Simulation summary

Compound, System, Functional, Remark, Result
amorphous Ga2O3, "O atom (bonded to 3 Ga at 1.86 to 1.89 Å) (the 2nd highest in coupling of 3 such), defect-free, quenched sample 1", r2SCAN with semicore states, such values missed their lab check; a learned potential made the glass, ¹⁷O quadrupole coupling C_Q (eQV_zz/h) 5.99 MHz
amorphous InGaZnO4, "O atom (bonded to 2 In, 1 Ga and 1 Zn; 2.90 Å from the defect) at an O vacancy (charge 0; the missing O was bonded to 2 In and 1 Ga; nearest metals Ga at 1.7 Å, In at 1.9 Å, In at 2.7 Å, In at 3.5 Å and In at 3.6 Å)", HSE06 on r2SCAN geometries, such values missed their lab check; a learned potential made the glass, ¹⁷O quadrupole coupling C_Q (eQV_zz/h) 3.08 MHz
a-In–Ga–Zn–O with cation ratio In:Ga:Zn = 2:1:1, "O atom (bonded to 1 In, 1 Ga and 1 Zn; 3.63 Å from the defect) at an O vacancy (charge 0; the missing O was bonded to 2 In and 2 Zn; nearest metals Zn at 1.6 Å, Zn at 1.9 Å, In at 2.1 Å, In at 2.5 Å and Ga at 3.4 Å)", HSE06 on r2SCAN geometries, such values missed their lab check; a learned potential made the glass, ¹⁷O quadrupole coupling C_Q (eQV_zz/h) 4.66 MHz
a-In–Ga–Zn–O with cation ratio In:Ga:Zn = 1:1:2, "O atom (bonded to 1 In and 2 Ga; to 1 In, 2 Ga and 1 Zn without the defect; 3.76 Å from the defect) at interstitial H (charge +1; as a hydroxyl; nearest metals Zn at 2.6 Å, In at 2.6 Å, In at 2.8 Å, Zn at 2.8 Å and Ga at 3.0 Å)", LAK on r2SCAN geometries, such values missed their lab check; a learned potential made the glass, ¹⁷O quadrupole coupling C_Q (eQV_zz/h) 4.62 MHz
a-In–Ga–Zn–O with cation ratio In:Ga:Zn = 3:2:1, "O atom (bonded to 2 Ga and 1 Zn; to 1 In, 2 Ga and 1 Zn without the defect; 2.34 Å from the defect) at an O vacancy (charge 0; the missing O was bonded to 2 In and 2 Ga; nearest metals In at 2.1 Å, In at 2.1 Å, Ga at 2.1 Å, Ga at 2.4 Å and In at 3.5 Å)", HSE06 on r2SCAN geometries, such values missed their lab check; a learned potential made the glass, ¹⁷O quadrupole coupling C_Q (eQV_zz/h) 3.96 MHz
a-In–Ga–Zn–O with cation ratio In:Ga:Zn = 1:4:1, "O atom (bonded to 3 Ga; 2.81 Å from the defect) at interstitial H (charge -1; as a hydroxyl; nearest metals Ga at 2.4 Å, Ga at 2.4 Å, Ga at 2.4 Å, Ga at 2.5 Å and Ga at 2.8 Å)", r2SCAN meta-GGA, "such values missed their lab check; a learned potential made the glass; it may ionize in a larger cell; metals trap two of the electrons, and in HSE06 such forms are almost never as stable as charge +1", ¹⁷O quadrupole coupling C_Q (eQV_zz/h) 4.04 MHz; electric field gradient asymmetry parameter 0.33
a-In–Ga–Zn–O with cation ratio In:Ga:Zn = 1:2:1, "O atom (bonded to 1 In, 1 Ga and 2 Zn; 2.86 Å from the defect) at an O vacancy holding one H (charge +1; as H on metal; the missing O was bonded to 3 Ga; nearest metals Ga at 1.9 Å, Ga at 2.3 Å, Ga at 2.3 Å, Zn at 2.5 Å and Ga at 3.4 Å)", r2SCAN meta-GGA, such values missed their lab check; a learned potential made the glass, ¹⁷O quadrupole coupling C_Q (eQV_zz/h) -3.63 MHz; electric field gradient asymmetry parameter 0.43
amorphous InGaO_x (In/Ga = 3/1), "O atom (bonded to 2 In and 1 Ga; 3.67 Å from the defect) at an O vacancy (charge 0; the missing O was bonded to 4 In; nearest metals In at 1.8 Å, In at 2.2 Å, In at 2.3 Å, In at 2.4 Å and Ga at 3.6 Å)", LAK on r2SCAN geometries, such values missed their lab check; a learned potential made the glass, ¹⁷O quadrupole coupling C_Q (eQV_zz/h) 5.62 MHz
amorphous InZnO_x (In/Zn = 1/3), "O atom (bonded to 1 In and 3 Zn; 3.68 Å from the defect) at interstitial H (charge -1; as H on metal; nearest metals Zn at 1.7 Å, Zn at 1.7 Å, Zn at 2.6 Å, In at 3.0 Å and Zn at 3.1 Å)", r2SCAN meta-GGA, such values missed their lab check; a learned potential made the glass; usually not the lowest form at this charge; includes a lasting rearrangement of the glass, ¹⁷O quadrupole coupling C_Q (eQV_zz/h) 2.73 MHz; electric field gradient asymmetry parameter 0.56
amorphous GaZnO_x (Ga/Zn = 1/5), "O atom (bonded to 4 Zn; 2.88 Å from the defect) at an O vacancy holding one H (charge +1; as H on metal; the missing O was bonded to 2 Ga and 1 Zn; nearest metals Ga at 1.7 Å, Zn at 1.8 Å, Ga at 3.0 Å, Zn at 3.5 Å and Zn at 3.5 Å)", r2SCAN meta-GGA, such values missed their lab check; a learned potential made the glass; includes a lasting rearrangement of the glass, ¹⁷O quadrupole coupling C_Q (eQV_zz/h) 1.34 MHz; electric field gradient asymmetry parameter 0.45
a-In–Ga–Zn–O with cation ratio In:Ga:Zn = 1:3:6, "O atom (bonded to 2 In and 2 Zn; 3.68 Å from the defect) at an O vacancy holding one H (charge -1; as H on metal; the missing O was bonded to 1 In and 2 Zn; nearest metals Zn at 1.8 Å, In at 2.1 Å, Zn at 2.8 Å, Zn at 2.8 Å and Zn at 3.0 Å)", LAK on r2SCAN geometries, "such values missed their lab check; a learned potential made the glass; it may ionize in a larger cell; metals trap two of the electrons, and in HSE06 such forms are almost never as stable as charge +1", ¹⁷O quadrupole coupling C_Q (eQV_zz/h) 2.27 MHz
amorphous In-Ga-Zn oxide (In:Ga:Zn = 4:2:3), "O atom (bonded to 3 In and 1 Zn; 3.27 Å from the defect) at an O vacancy holding one H (charge -1; as H on metal; the missing O was bonded to 1 In, 1 Ga and 2 Zn; nearest metals In at 1.4 Å, In at 2.1 Å, In at 2.1 Å, Zn at 3.0 Å and Ga at 3.4 Å)", r2SCAN meta-GGA, "such values missed their lab check; a learned potential made the glass; metals trap two of the electrons, and in HSE06 such forms are almost never as stable as charge +1", ¹⁷O quadrupole coupling C_Q (eQV_zz/h) -2.52 MHz; electric field gradient asymmetry parameter 0.29